| crystal | system | method | result |
|---|---|---|---|
| neutral N atom interacting with a neutral Xe atom in vacuum | lowest-energy state found, separate α and β spatial orbitals | scalar-relativistic r2SCAN | expectation value of S² (1.8 Å apart) 0.76; expectation value of S² (2 Å apart) 0.76; expectation value of S² (2.2 Å apart) 3.76; expectation value of S² (2.4 Å apart) 3.76; expectation value of S² (2.6 Å apart) 3.76; expectation value of S² (2.8 Å apart) 3.76 |
| an isolated pair of neutral O and Ca atoms | lowest electronic state found, spin-unrestricted | scalar-relativistic r2SCAN | expectation value of S² (0.1 Å apart) 2.00; expectation value of S² (0.125 Å apart) 1.00; expectation value of S² (0.15 Å apart) 1.00; expectation value of S² (0.2 Å apart) 1.00; expectation value of S² (0.25 Å apart) 1.00; expectation value of S² (0.3 Å apart) 1.00 |